orthorhombic CrSmO3 was studied in r2SCAN (remark: in its own antiferromagnetic order; 4f moments left out), where its net magnetic moment μ equals 0.00 μB per atom.
B2 AlRu was studied in r2SCAN, where its net magnetic moment μ equals 0.00 μB per atom.
Within RPBE, La3Si2 (P4/mbm) is found to have a net magnetic moment μ of 0.00 μB per atom.
Within vdW-DF-cx, Cr2K3P3S12 (P21/c) (remark: it relaxed far from the starting structure; in its own antiferromagnetic order) is found to have a net magnetic moment μ of 0.00 μB per atom.
Within r2SCAN+rVV10, MnBi2Te4 (R-3m) (remark: in its own antiferromagnetic order) is found to have a net magnetic moment μ of 0.00 μB per atom.
higher manganese silicide Mn15Si26 was studied in r2SCAN+D4, where its net magnetic moment μ equals 0.02 μB per atom.
CrNaSi2O6 pyroxene was studied in PBE (remark: in its own antiferromagnetic order), where its net magnetic moment μ equals 0.00 μB per atom.
B2 RuGa (Pm-3m) was studied in r2SCAN+D4, where its net magnetic moment μ equals 0.00 μB per atom.
Within LDA, Co3O4 (Fd-3m) (remark: in its own antiferromagnetic order) is found to have a net magnetic moment μ of 0.00 μB per atom.
C15 V2Zr was studied in PBEsol, where its net magnetic moment μ equals 0.00 μB per atom.
Within r2SCAN, cubic double perovskite TaYbBa2O6 is found to have a net magnetic moment μ of 0.10 μB per atom.
Within PBE+D3, MnSO4 (Cmcm) (remark: D3 may have made this false; in its own antiferromagnetic order) is found to have a net magnetic moment μ of 0.00 μB per atom.
Within r2SCAN0, TbMnO3 (Pnma) (remark: in its own antiferromagnetic order; 4f moments left out) is found to have a net magnetic moment μ of 0.00 μB per atom.
CdI2-type VCl2 (P-3m1) was studied in r2SCANh (remark: in its own antiferromagnetic order), where its net magnetic moment μ equals 0.00 μB per atom.
cubic perovskite CoKF3 was studied in HSE06+D3 (remark: in its own antiferromagnetic order), where its net magnetic moment μ equals 0.00 μB per atom.
Within revPBE, HoMnO3 (P63cm) (remark: 4f moments left out) is found to have a net magnetic moment μ of 0.27 μB per atom.
Within rVV10, CeNaP2Se6 (P21/c) (remark: in its own antiferromagnetic order) is found to have a net magnetic moment μ of 0.00 μB per atom.
Heusler MnRu2Si was studied in vdW-DF2 (remark: in its own antiferromagnetic order), where its net magnetic moment μ equals 0.00 μB per atom.
yttrium iron garnet (Fe5Y3O12) was studied in HSE06, where its net magnetic moment μ equals 0.25 μB per atom. Measurements on it find a saturation moment per atom of 0.248 μB (garnet, magnetisation versus temperature).
Within revPBE, perovskite CuKF3 (I4/mcm) (remark: in its own antiferromagnetic order) is found to have a net magnetic moment μ of 0.00 μB per atom.
TaPbSe2 (P-6m2) was studied in RPBE, where its net magnetic moment μ equals 0.00 μB per atom.
rock-salt TmTe (Fm-3m) (4f electrons treated as valence) was studied in revPBE, where its net magnetic moment μ equals 0.55 μB per atom.
trirutile-type Ta2NiO6 was studied in revPBE+D3 (remark: D3 may have made this false; in its own antiferromagnetic order), where its net magnetic moment μ equals 0.00 μB per atom.
CrSc3O6 (R-3) was studied in r2SCAN (remark: in its own antiferromagnetic order), where its net magnetic moment μ equals 0.00 μB per atom.